Simulation summary

1. TiN(100) with 2 O substituted for each N at 11.2 per nm², from the bare surface, recoil ejection of Ti from the surface, individual trajectory of titanium recoiling perpendicularly outward from 0.44 Å below the slab's highest atom, initial kinetic energy 11.6 eV, 5 Ti–O bonds to the surface, 0 K, 0.71 nm² cell: r2SCAN molecular dynamics net upward shift of the titanium atom 90.08 fs into the trajectory 3.55 angstrom, net upward shift of the titanium atom 118.15 fs into the trajectory 4.02 angstrom, net upward shift of the titanium atom 157.45 fs into the trajectory 4.53 angstrom